Simulation summary

According to HSE06 on r2SCAN geometries, an O atom (of a hydroxyl; neighbours In at 2.09 Å (which has 5 O), Zn at 2.09 Å (4 O), In at 2.27 Å (6 O); H at 1.001 Å; 1.0 Å from the defect) at interstitial H (charge +1; as a hydroxyl; nearest metals In at 2.4 Å, In at 2.7 Å, Zn at 2.8 Å, Ga at 2.8 Å and In at 2.9 Å) in am-InGaZnO₄ (remark: such values missed their lab check; a learned potential made the glass) has a ¹⁷O quadrupolar coupling constant C_Q of -4.06 MHz and a quadrupolar asymmetry of 0.81.